DFT results

When the (11-20) surface of ScIn2N3 (space group P3m1) (3.5 Å film) is calculated with AM05 (remark: doubtful: it includes the strain energy of another functional's geometry), the surface energy is 1.27 J/m2.
We ran DFT (r2SCAN) on TiMnFeAl(110) (space group F-43m, #216) (film thickness 4.1 Å) (remark: doubtful: it includes the strain energy of another functional's geometry) and found that its surface energy is 1.90 J/m2.
We ran hybrid DFT (HSE06) on RhNiCuZn(110) (space group F-43m, #216) (film thickness 6.1 Å) (remark: doubtful: it includes the strain energy of another functional's geometry) and found that its surface energy is 1.14 J/m2.
We ran DFT (r2SCAN) on RbUAuSe3(110) (space group Cmcm, #63) (film thickness 11.9 Å) (remark: doubtful: it includes the strain energy of another functional's geometry) and found that its surface energy is 0.45 J/m2.
When the (100) surface of LaNb2Al4 (space group I4/mmm) (14.0 Å film) is calculated with DFT-PBEsol, the surface energy is 1.68 J/m2.
We ran hybrid DFT (HSE06) on the (11-20) surface of BaMg2Ag4Zn (space group R-3m) (6.9 Å film) (remark: doubtful: it includes the strain energy of another functional's geometry) and found that its surface energy is 0.64 J/m2.
When Ti2Ru3Ga(10-10) (space group P-3m1, #164) (film thickness 7.4 Å) is calculated with MS-B86bl (remark: doubtful: it includes the strain energy of another functional's geometry), the surface energy is 2.79 J/m2.
When the (11-20) surface of InAlSb2 (space group R3m) (4.5 Å film) is calculated with PBEsol+D3 (remark: doubtful: it includes the strain energy of another functional's geometry), the surface energy is 0.59 J/m2.
When Sr6Pt2Pd(10-11) (space group P-31m, #162) (film thickness 14.1 Å) is calculated with DFT (LDA) (remark: doubtful: it includes the strain energy of another functional's geometry), the surface energy is 0.73 J/m2.
When IrCoGa2(110) (space group P4/mmm, #123) (film thickness 4.2 Å) is calculated with DFT (LDA) (remark: doubtful: it includes the strain energy of another functional's geometry), the surface energy is 2.22 J/m2.
We ran PET-OMat-S (machine-learned potential) on MgFeF4(001) (space group C2/c, #15) (film thickness 5.3 Å) and found that its surface energy is 0.62 J/m2.
We ran DFT (r2SCAN) on MgHg2ZnS4(11-20) (space group R3m, #160) (film thickness 8.0 Å) and found that its surface energy is 0.36 J/m2.
When the (100) surface of FeCoPtNi (space group I-4m2) (3.7 Å film) is calculated with DFT-PBEsol, the surface energy is 2.61 J/m2.
When Sn2MnTe4(100) (space group C2/m, #12) (film thickness 6.8 Å) is calculated with MACE-MPA-0 (machine-learned potential), the surface energy is 0.26 J/m2.
When HfZr2Ru3(10-10) (space group P-3m1, #164) (film thickness 11.8 Å) is calculated with r²SCAN+rVV10+SOC (remark: doubtful: it includes the strain energy of another functional's geometry), the surface energy is 2.85 J/m2.
When CuO2Br(11-20) (space group R-3m, #166) (film thickness 7.9 Å) is calculated with DFT-PBEsol, the surface energy is 0.54 J/m2.
When KLiMnCl6(11-20) (space group P312, #149) (film thickness 9.3 Å) is calculated with hybrid DFT (HSE06) (remark: doubtful: the cell's symmetry or starting geometry may have kept it from a lower structure), the surface energy is 0.27 J/m2.
When Mo5Ag(110) (space group C2/m, #12) (film thickness 7.7 Å) is calculated with hybrid DFT (HSE06) (remark: doubtful: it includes the strain energy of another functional's geometry), the surface energy is 2.84 J/m2.
We ran hybrid DFT (HSE06) on gallium orthotantalate(100) (space group C2/m, #12) (film thickness 12.0 Å) and found that its surface energy is 1.82 J/m2.
When the (0001) surface of Ti2VMo2 (space group R-3m) (18.0 Å film) is calculated with DFT (r2SCAN), the surface energy is 2.47 J/m2.
When Pt5AgZn6(010) (space group Cmmm, #65) (film thickness 18.0 Å) is calculated with DFT (r2SCAN), the surface energy is 1.68 J/m2.
We ran DFT (r2SCAN) on PdCu2Al(110) (space group F-43m, #216) (film thickness 4.2 Å) and found that its surface energy is 1.54 J/m2.
When AlB2-type yttrium diboride(10-11) (space group P6/mmm, #191) (film thickness 15.9 Å) is calculated with DFT (r2SCAN), the surface energy is 1.80 J/m2.
We ran hybrid DFT (HSE06) on Pd4Au3Sn2(010) (space group C2/m, #12) (film thickness 6.2 Å) (remark: doubtful: it includes the strain energy of another functional's geometry) and found that its surface energy is 1.08 J/m2.